Calculations on Si2Cl6 on Si-terminated TaSi2(10-12) with 15.7 F atoms per nm² preadsorbed (1.53 nm² cell) with rev-vdW-DF2 (remark: the surface itself rearranges; the layer rearranges into a lower form than its reference; the layer has a lower arrangement that the search missed; the search may have missed a lower arrangement of the layer; may include a further rebuilding of the surface) yield a maximum Cl–Si bond distance in the adsorbate of 2.06 Å and a length of the Si–Si bond in the adsorbed state of 2.35 Å. With r²SCAN, we obtain for the C_Si-Ti_Si associate in 4H-silicon carbide in P6_3mc (4H polytype, charge 0, on the Si site with 4 C at 1.88 to 1.89 Å) (remark: such values missed their lab check) a Si 2p EB(defective) − EB(pristine) in the initial-state picture for an atom 2.6 Å from the defect centre of 0.06 eV, a C 1s EB(defective) − EB(pristine) in the initial-state picture for an atom 3.0 Å from the defect centre of 0.73 eV, an initial-state C 1s BE shift vs. pristine bulk (one atom at 3.4 Å from the defect center, lower-valued of 2 distinct environments there) of -0.40 eV, an initial-state C 1s core-level shift (CLS, binding-energy scale) from pristine bulk for one atom in the shell 3.4 Å from the defect center, higher in value of the shell's 2 site classes of 0.25 eV, an initial-state EB(defective) − EB(pristine) for Si 2p, averaged over 4 atoms 4.0 Å from the defect center of 0.01 eV and a Si 2p EB(defective) − EB(pristine) in the initial-state picture for an atom 4.5 Å from the defect centre of -0.06 eV. Calculations on the reaction Si-H* + AlCl3 → Si-Cl* + AlHCl2 (ligand's swap with surface hydrogen) on 2×1-reconstructed Si(100) surface with each dimer atom capped by a single hydrogen atom (1.18 nm² cell) with r2SCAN+rVV10 yield a change in the slab's outward dipole per supercell on going from the initial surface to the saddle point of -0.35 e Å, a q_Hirshfeld(reacting Si) at the TS of 0.12 e, a q_Hirshfeld(reacting H) at the TS of -0.12 e, a q_Hirshfeld(reacting Al) at the TS of 0.35 e, a q_Hirshfeld(reacting Cl) at the TS of -0.05 e and a reaction-induced change in the cell's outward surface dipole, with any gaseous byproduct removed, relative to the surface before the step of -0.13 e Å. Calculations on one cadmium atom on an unsupported GaSe monolayer with one selenium vacancy on the upper side (where it lands from above) with r2SCAN+rVV10 (remark: this method missed its lab check) yield an out-of-plane position relative to the sheet center plane of 4.61 Å. Calculations on MoCl5 adsorbed on the Si-terminated Mo3Si(110) surface precovered with 8.9 Si atoms/nm² (1.35 nm² cell) with RPBE//rev-vdW-DF2 (remark: the same calculation in rev-vdW-DF2 missed its lab check on clean surfaces; it may split as it lands) yield an E_ads (negative if bound) of -1.45 eV and a ΔΔE_ads vs. clean surface (positive = weaker binding) of 0.57 eV. With r²SCAN, we obtain for Pd diffusion along the [1-210] symmetric tilt boundary with a (10-11) boundary plane in hcp Ru (remark: this method missed its lab check) a Q along [1-210] (formation + migration) of 3.72 eV, a Q along [10-1-2] (formation + migration) of 4.33 eV, an activation energy in the easiest direction minus the bulk value of -1.26 eV and an activation energy in the easiest direction minus the bulk value, plus the segregation energy of -1.40 eV. With RPBE//rev-vdW-DF2, we obtain for the reaction Ni(CH2CHCH2)(Cp)* → Ni(CH2CHCH2)* + (Cp)* on Ni/Si-terminated NiSi(111) precovered with 3.5 CH3 per nm² (1.16 nm² cell) (remark: the barrier may be far too high, as the path may not begin at the reactant's lowest pose; the layer rearranges into a higher form than its reference, and a lower one may exist; the clean surface was searched harder than the layer; the clean surface's value is doubtful; it binds differently on the clean surface) a transition-state energy relative to that on the clean surface, both referenced to the gas phase of 1.81 eV. With LAK on r2SCAN geometries, we obtain for an O atom (bonded to 2 Ga and 1 Zn; to 3 Ga without the defect; 1.82 Å from the defect) at an O vacancy (charge +2; the missing O was bonded to 2 Ga and 1 Zn; nearest metals Zn at 1.8 Å, Ga at 2.1 Å, Ga at 2.6 Å, Zn at 3.0 Å and Ga at 3.3 Å) in amorphous Ga-Zn oxide (Ga:Zn = 2:1) (remark: such values missed their lab check; a learned potential made the glass) a ¹⁷O C_Q of 5.08 MHz. Calculations on an O atom (bonded to 1 In, 1 Ga and 1 Zn at 1.84 to 2.12 Å) in amorphous oxide with a metal composition of In:Ga:Zn = 2:3:1 (defect-free, quenched sample 8) with r²SCAN (remark: such values missed their lab check; a learned potential made the glass) yield a ¹⁷O C_Q of 4.37 MHz and an EFG tensor asymmetry of 0.47. Calculations on Ag/Al(111) (single adatom, 1.5% biaxial tensile strain) with RPBE (remark: not checked against measurements) yield a surface migration energy by the hopping mechanism, easiest direction of 0.073 eV and a barrier for replacement of a surface-layer atom by the adatom (exchange process) of 0.586 eV. Calculations on the reaction N-Ti(NMe2)3* + NH3 + NH3 → N-Ti(NH2)(NMe2)2* + HNMe2 + NH3 (co-reactant's ligand exchange; following N-H* + Ti(NMe2)4 → N-Ti(NMe2)3* + HNMe2; the grafted Ti is bonded to one NH of the surface) on β-Si3N4(0001) terminated with 6.0 NH2 and 6.0 NH groups per nm² (1.50 nm² cell) with transition-state theory on r2SCAN+rVV10 (remark: this method missed its lab check on barriers) yield a common logarithm of the rate coefficient in s⁻¹ for reaction from the adsorbed state at T = 100 °C of 0.9, a common logarithm of the rate coefficient in s⁻¹ for reaction from the adsorbed state at T = 200 °C of 3.0, a common logarithm of the rate coefficient in s⁻¹ for reaction from the adsorbed state at T = 300 °C of 4.4 and a common logarithm of the rate coefficient in s⁻¹ for reaction from the adsorbed state at T = 400 °C of 5.4. With BEEF-vdW on rev-vdW-DF2 geometries, we obtain for an ordered monolayer of the alcohol C10H5F17O (R-OH → RO* + ½ H2, R = 1H,1H,2H,2H-perfluorodecyl) on bare Cu(100) surface (remark: this kind of calculation missed its lab check) a packing density with the lowest energy per molecule among 2.25, 2.63 and 3.16 of 3.16 molecules/nm². Calculations on the SnH(CH3)3 + BH3 → SnH2(CH3)2 + BH2CH3 ligand-exchange transition state in the gas phase (singlet path) with ωB97X-D3(BJ) yield a magnitude of the imaginary vibrational frequency of 277 cm⁻¹, an internuclear distance R(Sn–B) of the additional bond between the two reactant fragments of 2.69 Å, a Mayer bond index of the additional Sn–B bond joining the two reactants of 0.17 and a sum of Hirshfeld charges on the atoms of the first reactant of 0.25 e. Calculations on the band of the Hf-Cl stretch of Cl bonded to Hf (mixed with the antisymmetric Zr-O stretch of O bonded to Hf and two Zr; one mode per cell) at the reacting site after the step O-H* + HfCl4 → O-HfCl3* + HCl on hydroxylated m-ZrO2(-111) with 4.5 bridging OH/nm² (1.3 nm² cell) with GGA-PBEsol (remark: not checked against measurements; the product may have lower forms; less sure, as it couples to atoms that were held; rough, from few k-points) yield an IIR per cell (in-plane, x + y) of 61 km/mol. With PBEsol + harmonic transition-state theory on rescaled r2SCAN geometries and vibrations, we obtain for P migration by the interstitial mechanism in Ni2Al3 in P-3m1 (at rest P takes a site of Al and pushes that atom out, in the fastest direction, within the (001) plane) (remark: not checked against measurements; one saddle of the network is mostly a move of host atoms, with an assumed prefactor; most of the impurity would be trapped at vacancies, so a measured diffusivity would be lower) a common logarithm of the diffusion constant in m² s⁻¹ at 100 °C of -17.7, a common logarithm of the diffusion constant in m² s⁻¹ at 400 °C of -12.6, a common logarithm of the diffusion constant in m² s⁻¹ at 800 °C of -10.3, a diffusion Ea (local Arrhenius slope, 400 °C) of 0.83 eV and a log10 of the diffusion pre-exponential factor D0 (m²/s) at 400 °C of -6.4. With HISS + one-dimensional multiphonon theory with HSE06 coupling, we obtain for the Va_O-Va_O associate in HZO in Pc (on the O site with 2 Hf + 1 Zr neighbours at a mean 2.11 Å and the O site with 2 Hf + 2 Zr neighbours at a mean 2.19 Å, net spin 1 μB at charge +3 and 0 μB at charge +2, in a metastable form at charge +3) (remark: one charge is never the lowest (negative U); the pair isn't bound at some charges; from an extrapolated curve; other routes probably dominate; such values missed their lab check badly, and real capture can be far faster) a direct nonradiative multiphonon electron capture cross section at T = 300 K, initial charge state +3 of 6.6e-18 cm². Calculations on the aqueous conversion of [Hf(C6H4O2)2(H2O)3] (distorted pentagonal bipyramidal, singlet, ligand bound by 4 phenolic O) to [Hf(C6H4O2)(C6H5O2)(OH)(H2O)3] (pentagonal bipyramidal, singlet, ligand bound by 3 phenolic O, protonated at phenolic O) (balanced by liquid water; ligand, in any protonation state: catecholate) with LC-ωPBE-D3(BJ)/SMD//B3LYP-D4 with no outer waters (remark: not checked against measurements) yield a standard Gibbs free energy change at 25 °C of 12.7 kJ/mol. Calculations on the reaction Hf(NH2)Cp2Cl* → Hf(NH2)Cp2* + Cl* on Hf/N-terminated HfN(100) with harmonic transition-state theory on r2SCAN+rVV10//rev-vdW-DF2 (remark: the same calculation in rev-vdW-DF2 missed its lab check on barriers; a lower minimum than the products' lies just after the saddle) yield a log10 of the backward rate constant in site⁻¹ s⁻¹ at 300 °C and unit coverages of 9.0. With GGA-PBEsol, we obtain for a single Mn adatom on monolayer WS2 under 3% of biaxial tension (remark: the same calculation in r2SCAN+rVV10 missed its lab check on barriers; a closer site of lower spin may have been missed; functionals disagree on its spin) a surface migration energy by the hopping mechanism, easiest direction of 0.396 eV. With r2SCAN+rVV10//rev-vdW-DF2, we obtain for CH3O adsorbed on the Mo(110) surface with 2.3 preadsorbed EtCp ligands per nm² (1.75 nm² cell) (remark: the same calculation in rev-vdW-DF2 missed its lab check on clean surfaces) an energy of formation from CH4(g), H2O(g) and H2(g) of -0.13 eV. Calculations on an N atom (in C9H17N2Zr; bonded to 2 C and Zr, and to Hf of the surface; one of 2 alike) of the adsorbed product of the step O-H* + ZrCp(NMe2)3 → O-Zr(C5H5)(NMe2)2* + HNMe2 on hydroxylated monoclinic HfO2(001) surface (7.6 bridging OH/nm²) (coverage 0.95 per nm²) with r2SCAN ΔSCF on r2SCAN+rVV10 geometries (remark: not checked against measurements; the product may have lower forms) yield a shift in N 1s binding energy from N bonded to 2 C and Zr in gas-phase ZrCp(NMe2)3 (mean over 3 atoms) of -0.08 eV, an initial-state part of the N 1s shift (relative to N bonded to 2 C and Zr in gaseous ZrCp(NMe2)3, a mean over 3 such atoms) of 1.00 eV and a final-state (screening) part of the N 1s shift (relative to N bonded to 2 C and Zr in gaseous ZrCp(NMe2)3, a mean over 3 such atoms) of -1.08 eV. With r2SCAN+rVV10, we obtain for the reaction La-O + NH3 → La-NH2 + H-O of one molecule with one La-O bond in glassy La2O3 (at one 2.46 Å bond picked as typical, with the attacked La bonded to 7 O, and the leaving O to 4 La at angles of 104°, 106° and 135° to the bond, at the transition state) (remark: a learned potential made the glass; other bonds change too; the attacked bond doesn't fully break) a Bader charge on La at the site of attack of 2.10 e, a net Bader charge on the departing O of -1.36 e, a net atomic charge of the molecule's N from Bader analysis of -1.42 e and a Bader effective charge of the H atom that undergoes transfer of 0.51 e. With LAK on r2SCAN geometries, we obtain for an O atom (bonded to 2 Ga; 3.26 Å from the defect) at an O vacancy holding two H (charge +2; as one H on metal and a hydroxyl; the missing O was bonded to 3 Ga; nearest metals Ga at 1.8 Å, Ga at 2.3 Å, Ga at 2.7 Å, Ga at 3.0 Å and Ga at 3.0 Å) in amorphous InGaO_x (In/Ga = 1/2) (remark: such values missed their lab check; a learned potential made the glass) a ¹⁷O C_Q of -6.26 MHz. Calculations on the 4H polytype of SiC (P6₃mc) with cadmium substituted for 2.78% of its silicon atoms (1.3×10²¹ dopants per cm³) (periodic array of neutral dopants, site beside 4 C (hexagonal), at the undoped r2SCAN lattice, site symmetry 3m, no spin-orbit coupling) with r²SCAN (remark: not checked against measurements; another form is close in energy, and other methods may prefer it) yield a net magnetic moment per dopant of 1.98 Bohr magnetons, a Cd local moment of 0.20 Bohr magnetons and a magnetic moment on the nearest neighbors of Cd of 0.70 Bohr magnetons. With HSE06, we obtain for the Ge_Al-O_i associate in corundum (aluminium oxide) (in its lowest form at each charge) (remark: the pair may not be bound; not checked against measurements) a minimum principal component of the elastic dipole tensor, charge state +1, Fermi level at the valence band maximum (positive for expansion) of 10.8 eV, an intermediate principal value of the elastic dipole tensor (positive = expansive) for charge state +1, Fermi level at the VBM of 14.9 eV and a largest principal value of the elastic dipole tensor in charge state +1 with the Fermi level at the VBM (positive for lattice expansion) of 19.7 eV. With a mean-field microkinetic model on rev-vdW-DF2 (worse than guessing on published processes), we obtain for thermal ALD of Rh on Rh(211) using sequential pulses of CpRh(cod), O2 and H2 (doses: 10 Pa for 2 s then 100 Pa for 10 s then 100 Pa for 10 s, with 5 s purges, cod: 1,5-cyclooctadiene) (remark: this model missed its lab check; every site acts as a step edge in the model; the precursor already loosens a ligand as it lands; the model has no sink for the precursor's carbon, so any that stays limits growth; saturation is unsure, as dense layers rebuild the surface; no growth of Rh; that may be false, as this functional puts deposition too far uphill) a net Rh deposition per ALD cycle at 100 °C of 0.00 atoms/nm². With LDA, we obtain for polar o-Hf0.75Zr0.25O2 with 12.5% of the cations replaced by Ga and 3.12% of the O sites left vacant as compensation (stress-free, one quasi-random Hf21Zr7Ga4O62 cell, uniform polarization reversal with oxygen crossing the cation planes, through Pbcm) (remark: the same calculation in r2SCAN+rVV10 missed its lab check; includes an atom's hop to another site; real films switch at far lower fields) an intrinsic Ec from the steepest slope of the path (forward) of 18.0 MV/cm and an intrinsic coercive field from max. dE/dP along the path, backward switching of 14.2 MV/cm. With r²SCAN, we obtain for the C_As-H_i associate in zinc blende aluminum arsenide in F-43m (charge -2, C2v symmetry, local vibrational mode: the 9th highest of 14, mostly of atoms other than the defect's H and C, in a phonon gap) (remark: its lab check passed, but had no case like this) an ω_harm of 302 cm⁻¹. With r2SCAN on HSE06 geometries, we obtain for the Mg_In-P_In associate in zinc blende indium(III) phosphide (charge 0, spin 1/2, about C1 symmetry, nucleus: Mg with 4 P at 2.50 to 2.64 Å, part of the defect, 4.78 Å from the atom with the most spin) (remark: the isotropic part lacks core polarization) an isotropic HFCC of magnesium-25 of 0.38 MHz and a ²⁵Mg axial hyperfine parameter b (A∥ = a + 2b) of -0.03 MHz. Calculations on an In atom (bonded to 6 O at 2.10 to 2.42 Å) in amorphous InGaO_x (In/Ga = 2/1) (defect-free, quenched sample 5) with HSE06 on r2SCAN geometries (remark: such values missed their lab check, which had only other elements; a learned potential made the glass) yield a C_Q (e²qQ/h) of ¹¹⁵In of 201 MHz. Calculations on the point defect Ga_Sn in rutile stannic oxide (net spin 2 μB at charge +1 and 1 μB at charge 0, in a metastable form at charge 0) with DD-r2SCAN yield a ΔQ (+1/0) of 3.44 amu^½ Å and a largest shift in atomic position between the relaxed +1 and 0 charge states of 0.19 Å. Calculations on the point defect Ar_i in tellurantimony (antimony tritelluride) (with the pure elements as reservoirs) with HSE06 (remark: an unsure finite-size correction; a lower state may be missing; not checked against measurements) yield a defect formation energy E^f for a mid-gap Fermi level of 2.27 eV, a lowest-formation-energy charge state at midgap of 0.00 e and an E_form at the VBM (q = 0) of 2.27 eV.